DFT results

PBEsol on HSE06 geometries predicts that an N vacancy (charge +1; 4.0 Å into the Al0.25Ga0.75N from the interface at the Ga face (0001) of Al0.25Ga0.75N; nearest its centre are Ga at 1.9 Å, Al at 2.0 Å and Ga at 2.0 Å) in a stack of Al2O3-on-Al0.25Ga0.75N heterostructure with (0001) substrate orientation (remark: atoms' shifts narrowly missed their lab check; one small model of the interface; the glass has partly ordered) has an initial-state Ga 2p binding-energy shift caused by the defect (one atom 3.2 Å from the defect's centre) of 0.40 eV, an initial-state N 1s binding-energy shift caused by the defect (mean over 3 atoms 3.2 Å from the defect's centre, the lower in value of 2 sorts there) of 0.43 eV, an initial-state N 1s binding-energy shift caused by the defect (mean over 2 atoms 3.2 Å from the defect's centre, the higher in value of 2 sorts there) of 0.52 eV and an initial-state N 1s binding-energy shift caused by the defect (one atom 3.3 Å from the defect's centre) of 0.45 eV.